Relaxed structures from a DFT study of an ordered monolayer of the alcohol C12H26O (R-OH → RO* + H*, R = dodecyl, H* on a surface anion) on bare rutile SnO2(110)

They can include metastable forms, forms that only their symmetry keeps from distorting, and reference structures, such as a clean host or a free molecule. Many lattices were held, and may come from another functional. Learned potentials proposed many of the starting structures, and made any amorphous part.

A slab (12 C, 26 H, 33 O and 16 Sn atoms), relaxed in rev-vdW-DF2 with the first 24 atoms held:
87
Lattice="-6.4663 3.6658 0 -5.2423 -3.6658 0 0 0 48" pbc="T T F"
O -7.167 -0.917 1
O -4.546 0.916 1
Sn -5.856 0 2.164
Sn -3.235 1.833 2.164
O -4.648 -1.729 2.285
O -9.686 -0.105 2.286
O -2.027 0.104 2.285
O -7.065 1.728 2.286
Sn -2.623 -1.833 2.57
Sn -0.002 0 2.57
O -7.167 -0.917 3.616
O -4.546 0.916 3.616
O -2.624 -1.833 4.556
O -0.003 0 4.556
Sn -7.167 -0.917 5.634
Sn -4.546 0.916 5.634
O -5.103 -1.077 5.745
O -9.231 -0.756 5.744
O -2.482 0.756 5.745
O -6.61 1.077 5.744
Sn -3.934 -2.749 5.898
Sn -1.313 -0.916 5.898
O -2.623 -1.833 7.166
O -0.002 0 7.166
O -7.147 -0.946 7.764
O -4.514 0.872 7.761
Sn -8.452 -1.844 9.077
O -9.642 -0.173 9.125
Sn -5.855 -0.028 9.072
O -7.014 1.666 9.124
O -4.671 -1.703 9.245
O -2.04 0.136 9.244
Sn -9.068 1.805 9.251
Sn -6.446 3.636 9.282
O -4.581 0.965 10.373
O -7.183 -0.887 10.477
O -8.975 1.668 11.282
O -6.376 3.533 11.366
O -5.043 -1.102 12.432
O -2.482 0.684 12.405
Sn -4.503 0.854 12.365
Sn -7.12 -0.981 12.596
Sn -10.327 0.879 12.694
Sn -7.769 2.666 12.698
O -9.21 -0.879 12.779
O -6.494 1.019 12.792
O -5.322 -3.555 14.032
O -9.069 1.801 13.96
H -5.869 -2.784 14.434
O -6.779 -1.402 14.575
H -3.921 1.042 14.849
H -8.329 -0.186 15.267
C -7.786 -1.102 15.561
H -4.253 -1.279 15.814
C -3.516 1.415 15.82
H -2.049 -0.171 16.066
H -4.395 1.817 16.357
H -7.247 -0.874 16.501
C -2.934 0.235 16.591
C -3.945 -0.89 16.802
H -11.029 0.021 16.792
H -8.922 1.265 17.215
H -4.858 -0.48 17.276
H -2.576 0.605 17.572
C -3.404 -2.035 17.654
C -10.852 0.468 17.791
H -6.233 1.421 17.857
H -5.368 -2.811 18.124
H -9.375 -0.965 18.467
H -3.146 -1.652 18.662
C -10.381 -0.611 18.765
H -6.693 -0.849 18.921
C -6.087 1.861 18.865
H -7.087 2.208 19.185
H -4.588 0.438 19.502
H -10.252 -0.164 19.77
C -5.591 0.78 19.824
C -6.524 -0.425 19.932
H -1.848 0.491 19.946
H -7.519 -0.094 20.288
H -4.995 -1.842 20.491
H -5.45 1.223 20.83
C -5.99 -1.523 20.852
C -1.678 0.933 20.942
H -2.663 1.218 21.347
H -1.261 0.144 21.59
H -5.828 -1.103 21.862

A slab (12 C, 26 H, 33 O and 16 Sn atoms), relaxed in rev-vdW-DF2 with the first 24 atoms held:
87
Lattice="5.2423 3.6658 0 -3.8451 5.4987 0 0 0 48" pbc="T T F"
O 0.697 4.582 1
O 3.318 6.415 1
Sn -0.614 3.666 2.164
Sn 2.007 5.498 2.164
O 0.594 1.937 2.285
O 3.216 3.77 2.285
O -1.823 5.394 2.286
O 0.799 7.226 2.286
Sn 2.619 1.833 2.57
Sn 5.24 3.666 2.57
O 0.697 4.582 3.616
O 3.318 6.415 3.616
O 2.619 1.833 4.556
O 5.24 3.666 4.556
Sn 0.696 4.582 5.634
Sn 3.317 6.415 5.634
O 0.139 2.589 5.745
O 2.76 4.421 5.745
O -1.367 4.743 5.744
O 1.254 6.576 5.744
Sn 1.308 0.917 5.898
Sn 3.93 2.749 5.898
O 2.619 1.833 7.166
O 5.24 3.666 7.166
O -1.953 2.793 7.759
O 0.671 4.617 7.763
O 0.537 1.994 9.126
Sn -0.639 3.676 9.076
O 3.185 3.845 9.12
Sn 2.007 5.526 9.07
Sn 2.595 1.87 9.247
O -1.801 5.367 9.249
O 0.819 7.198 9.247
Sn 5.225 3.688 9.288
O 0.747 4.519 10.378
O 3.332 6.392 10.466
O 2.498 2.018 11.277
O 5.156 3.782 11.378
Sn 0.69 4.602 12.375
O -1.335 4.817 12.391
O 1.184 6.58 12.416
Sn -1.988 2.846 12.577
Sn 1.318 0.991 12.691
Sn 3.857 2.771 12.707
O 0.082 2.674 12.774
O 2.698 4.508 12.797
O -3.768 5.396 14.026
O -1.218 7.314 13.968
H -3.219 4.623 14.437
O 2.909 6.937 14.559
H 0.198 4.271 14.938
H -0.88 1.971 15.311
C -1.381 2.918 15.579
H -1.682 5.719 15.836
C -0.351 4.005 15.873
H 0.674 6.582 15.894
H 0.425 3.572 16.533
C -0.928 5.266 16.504
H 3.276 6.395 16.5
H 2.657 2.523 16.727
C 0.13 6.32 16.821
H 4.914 3.518 16.934
H -1.458 4.983 17.434
C -0.47 7.577 17.444
H 0.881 5.888 17.514
C 4.413 3.127 17.841
H 3.008 4.756 18.027
H 0.151 2.007 18.15
H -1.056 7.293 18.34
H 1.362 8.148 18.448
C 3.808 4.284 18.632
C -0.415 1.679 19.043
H -1.809 3.328 19.039
H 0.55 4.259 19.197
H 3.304 3.887 19.535
H 0.332 1.225 19.722
C -1.046 2.896 19.718
H -1.416 5.632 19.935
C -0.039 3.981 20.093
H 0.923 6.608 20.15
H -1.598 2.573 20.622
C -0.691 5.238 20.671
H 0.691 3.573 20.819
C 0.318 6.328 21.028
H -0.178 7.24 21.398
H -1.283 4.966 21.565
H 1.014 5.983 21.811

A slab (12 C, 26 H, 33 O and 16 Sn atoms), relaxed in rev-vdW-DF2 with the first 24 atoms held:
87
Lattice="-6.4663 3.6658 0 -5.2423 -3.6658 0 0 0 48" pbc="T T F"
O -7.167 -0.917 1
O -4.546 0.916 1
Sn -5.856 0 2.164
Sn -3.235 1.833 2.164
O -4.648 -1.729 2.285
O -9.686 -0.105 2.286
O -2.027 0.104 2.285
O -7.065 1.728 2.286
Sn -2.623 -1.833 2.57
Sn -0.002 0 2.57
O -7.167 -0.917 3.616
O -4.546 0.916 3.616
O -2.624 -1.833 4.556
O -0.003 0 4.556
Sn -7.167 -0.917 5.634
Sn -4.546 0.916 5.634
O -5.103 -1.077 5.745
O -9.231 -0.756 5.744
O -2.482 0.756 5.745
O -6.61 1.077 5.744
Sn -3.934 -2.749 5.898
Sn -1.313 -0.916 5.898
O -2.623 -1.833 7.166
O -0.002 0 7.166
O -7.186 -0.892 7.762
O -4.573 0.958 7.76
Sn -8.475 -1.81 9.075
O -4.687 -1.665 9.128
Sn -5.879 0.006 9.068
O -2.073 0.164 9.131
O -9.658 -0.135 9.241
O -7.047 1.693 9.242
Sn -5.26 -3.642 9.252
Sn -2.641 -1.807 9.284
O -4.509 0.857 10.369
O -7.141 -0.946 10.475
O -5.347 -3.513 11.285
O -2.709 -1.714 11.368
O -9.293 -0.748 12.407
Sn -4.58 0.964 12.358
O -6.602 1.131 12.421
Sn -7.207 -0.858 12.598
Sn -3.999 -2.725 12.702
Sn -1.309 -0.848 12.698
O -2.573 0.807 12.749
O -5.113 -0.957 12.816
O -5.252 -3.656 13.97
O -9.007 1.718 14.028
H -8.477 0.937 14.44
O -7.536 -0.376 14.567
H -3.693 0.967 14.861
H -6.541 -1.984 15.432
C -7.425 -1.347 15.619
C -3.402 1.422 15.83
H -4.32 -1.192 15.852
H -4.272 2.005 16.183
H -2.092 -0.168 16.443
H -7.231 -0.779 16.55
H -11.211 0.077 16.786
C -3.046 0.278 16.783
C -4.089 -0.832 16.872
H -5.033 -0.435 17.287
H -9.103 1.298 17.315
C -3.602 -2.006 17.722
C -4.583 -3.175 17.801
H -2.852 0.689 17.794
H -6.385 1.406 17.82
H -5.569 -2.807 18.141
H -9.565 -0.953 18.436
H -3.379 -1.646 18.747
C -10.572 -0.612 18.747
C -6.268 1.85 18.829
H -6.843 -0.879 18.919
H -7.278 2.189 19.128
H -4.768 0.448 19.512
H -10.442 -0.187 19.762
C -5.78 0.784 19.81
C -6.701 -0.431 19.923
H -1.976 0.465 19.998
H -7.706 -0.104 20.252
H -5.165 -1.816 20.546
H -5.662 1.243 20.811
C -6.172 -1.501 20.879
C -1.842 0.944 20.983
H -2.843 1.224 21.351
H -1.432 0.185 21.668
H -6.034 -1.053 21.881
